{"compound": "Si-terminated CoSi2(111) slab with adsorbed cyclo[C(CH2CH3)(SiH)CHCHCHCH]", "method": "rev-vdW-DF2", "shortest interfacial Si–Co bond, adsorbate Si to surface Co [Å]": 2.24, "shortest Si(adsorbate)–Si(surface) bond length [Å]": 2.41, "maximum C–C bond distance in the adsorbate [Å]": 1.53, "intra-adsorbate C–Si bond length [Å]": 1.97, "intra-adsorbate Si–H bond length [Å]": 1.50}
{"compound": "SiCl2CH3* on Co(0001)", "method": "rev-vdW-DF2", "shortest interfacial Si–Co bond, adsorbate Si to surface Co [Å]": 2.19, "shortest interfacial Cl–Co bond, adsorbate Cl to surface Co [Å]": 2.48, "intra-adsorbate C–H bond length [Å]": 1.10, "intra-adsorbate C–Si bond length [Å]": 1.87, "intra-adsorbate Si–Cl bond length [Å]": 2.21}
{"compound": "Si2 adsorbed on Co/Si-terminated CoSi(100)", "method": "rev-vdW-DF2", "shortest interfacial Si–Co bond, adsorbate Si to surface Co [Å]": 2.37, "shortest Si(adsorbate)–Si(surface) bond length [Å]": 2.40, "d_Si–Si of the adsorbed species [Å]": 2.51}